{"compound": "Ga5Cu12Dy2", "space_group": "R-3m", "method": "r2SCAN", "E_form [eV/atom]": -0.24}
{"compound": "V5GeSi2", "space_group": "Fmmm", "system": "(115)-oriented surface", "method": "r2SCAN", "E_surf [J/m²]": 2.41}